Simulation summary

## PrSc3(BO3)4 (space group C2/c, No. 15)
r²SCAN results
nearest neighbours (B–O): 1.37 Å
nearest neighbours (Sc–O): 2.05 Å
nearest neighbours (Pr–O): 2.45 Å

## Ti5Mn4Pd (space group P4/mmm, No. 123)
r²SCAN results
nearest neighbours (Ti–Mn): 2.52 Å
nearest neighbours (Ti–Pd): 2.74 Å

## K3NaCe3S8 (space group R-3m, No. 166)
r2SCAN+rVV10 results
nearest neighbours (Ce–S): 2.70 Å
nearest neighbours (Na–S): 2.88 Å
nearest neighbours (K–S): 3.16 Å

## KYZnBr6 (space group P-31c, No. 163)
r2SCAN+rVV10 results
nearest neighbours (Zn–Br): 2.63 Å
nearest neighbours (Y–Br): 2.79 Å
nearest neighbours (K–Br): 3.22 Å